Computed values

When a single W adatom on W(110) with a 3:1 W:Bi mixed surface layer is calculated with r2SCAN+rVV10 (remark: the adatom is metastable, as it's lower once it enters or rearranges the surface; the added element's arrangement is assumed), the shortest interatomic distance to W at the equilibrium adsorption site (lowest in energy) is 2.46 angstrom, the had at the global-minimum site (zero at the clean surface's outermost atom) is 0.70 angstrom, the Bader charge at the lowest-energy site is -0.21 e and the size of the adatom's Hirshfeld spin moment at its lowest-energy binding site is 0.00 μB.